Simulation summary

* trigonal Cd3 S1 Se1 Te1(11-20) (P3m1, No. 156), 8.7 Å film: revPBE electron affinity 3.78 eV
* orthorhombic lithium hydrogen sulfide (Pmc2_1, No. 26), neutral hydrogen vacancy (site 2 of 2), 24-atom cell: PBEsol mean outward shift of the defect site's first shell of neighbours 0.443 Å, largest shift of a host atom 0.443 Å
* monoclinic Hf2 O8 Ti1 V1 (P2/m, No. 10), neutral vanadium antisite on the hafnium site, 24-atom cell: PBEsol mean outward shift of the defect site's first shell of neighbours -0.118 Å, largest shift of a host atom 0.143 Å
* Ga3AlAsSb3 (R3m), under -1.5% of biaxial strain in the (0001) plane (on the ordered crystal's own axes): PBEsol lattice constant a 4.187 Å, lattice constant c 41.90 Å
* B2 nickel monoaluminide: r2SCAN density of states within about 0.4 eV of the Fermi level 0.422 states/eV per atom, highest zone-centre vibration of the computed cell 362.8 cm⁻¹
* orthorhombic ordered In0.6Al0.4As (Imm2, No. 44): PBE volume 27.0 Å³ per atom
* monoclinic Al1 Ga1 In1 N4 Y1 (Cm, No. 8): r2SCAN volume 13.8 Å³ per atom
* LuLaTe6 (Amm2): PBE+D3(BJ) formation energy -0.96 eV per atom
* tetragonal Ge1 Mo1 Si1 (I4mm, No. 107), neutral carbon at an interstitial site, 27-atom cell: PBEsol largest shift of a host atom 0.207 Å
* orthorhombic Ge2 Si2 Ti1 V1(110) (F222, No. 22), 6.2 Å film: LDA work function 4.78 eV
* tetragonal chromium niobate (I-4m2, No. 119): LDA density of states within about 0.4 eV of the Fermi level 0.215 states/eV per atom, spin polarisation near the Fermi level 78.30 %, largest spin moment on one atom 2.239 μB
* rhombohedral As1 Ga1 In1 N1(11-20) (R3m, No. 160), 5.4 Å film: LDA (remark: doubtful: it includes the strain energy of another functional's geometry) surface energy 0.37 J/m²
* InGa2Al3As6 (P1), neutral O interstitial, 24-atom cell, from the pure elements: PBE formation energy -1.64 eV
* monoclinic ordered Zr0.5Ti0.5N (C2/m, No. 12): PBEsol density of states within about 0.4 eV of the Fermi level 0.397 states/eV per atom
* rhombohedral Mg1 Pb1(11-20) (R-3m, No. 166), 5.3 Å film: PBE work function 3.71 eV
* silicon(111), 12.6 Å film, hydrogen-capped: HSE06 electron affinity 3.56 eV